First-principles data

delafossite PdCoO2 (R-3m, #166), (0001) in-plane biaxial strain of +1.2% by PET-MAD-S 1.6 (machine-learned potential) -> average volume per atom 10.4 Å3/atom
YCo4Ga (F-43m) by GGA-PBEsol -> ΔHf -0.18 eV atom⁻¹
MoGeSi (I4mm, #107) by WC -> electronic DOS in a window of about ±0.2 eV centered on the Fermi energy 0.124 states/eV per atom
As4S3O (P1, #1) by rVV10 -> average volume per atom 22.7 Å3/atom
InGa3Te3S (P3m1), at 2 GPa by DD-PBE0 -> computed minimum direct band gap 1.140 eV
Sn3SeS5 (P3m1, #156) by RS-DDH+SOC -> computed minimum direct band gap 2.023 eV
AgInTe2 (I-42d) by revTPSS -> computed minimum direct band gap 0.286 eV [lab value: smallest direct gap 1.12 eV (300 K, absorption)]
Co2Pt8ZnCd (I4/mmm, #139), 5 GPa by rev-vdW-DF2 -> net spin moment 0.44 μ_B/atom
TiTaGaC (P-3m1) by HSE (remark: without LO-TO splitting) -> highest optical phonon frequency at Γ 706 cm-1
Ni2CuGa (P4/mmm) by GGA-PBEsol (remark: without LO-TO splitting) -> highest optical phonon frequency at Γ 279 cm-1
ScAgCuIn (F-43m, #216), (001) in-plane biaxial strain of +2% by SG4 -> computed E_gap 0.00 eV
HfZrMoN2 (R3m, #160) by GGA-PBEsol -> ΔHf -1.27 eV atom⁻¹
Pt2FePd5 (I4/mmm, #139) by mBEEF -> average volume per atom 14.4 Å3/atom
Cd3HgZn3Te7 (R3m, #160) by GGA-PBEsol -> computed E_gap 0.29 eV
BeCd3SeTe3 (R3m, #160) by GGA-PBEsol -> average volume per atom 29.8 Å3/atom
TiNbCAs (P-6m2, #187) by rVV10 -> average volume per atom 14.3 Å3/atom
Zn2InNO2 (Cmc2_1, #36) by LDA -> average volume per atom 12.6 Å3/atom
TaNiCu4 (F-43m, #216) by r2SCAN+rVV10 -> electronic DOS in a window of about ±0.4 eV centered on the Fermi energy 0.470 states/eV per atom
Bi2Se2IBr (Pm, #6), under uniaxial strain of +2.4% in the [001] direction by MACE-MPA-0+D3(BJ) (machine-learned potential) -> strain energy per atom 1.752 meV per atom, stress along the uniaxial loading direction (positive for tension) 0.695 GPa
MgZn2O3 (I-4m2, #119), (110) in-plane biaxial strain of -1.5% by r²SCAN -> average volume per atom 11.7 Å3/atom
Sr3TiAl2O9 (P-3m1, #164) by HSE -> average volume per atom 11.2 Å3/atom
Tl2CdZnF6 (Fm-3m) by PBEsol+U -> minimum optical phonon frequency ω_min at the Γ point (imaginary modes negative) -38.58 cm-1
Cs2Pd2PtSe4 (Fmmm), +0.75% biaxial strain in the (010) plane by r2SCAN+D3(BJ) -> computed minimum direct band gap 1.391 eV
ZnCdGa4O8 (C2/m) by BEEF-vdW -> computed minimum direct band gap 1.139 eV